Calculated properties

[PBE0] ordered Ta0.5Nb0.5P (Pc), -2% biaxial strain in the (001) plane: computed VBM–CBM gap = 0.00 eV
[mBJ] SnSi2 (I-4m2), +1.6% biaxial strain in the (110) plane, other dimensions held: computed VBM–CBM gap = 0.86 eV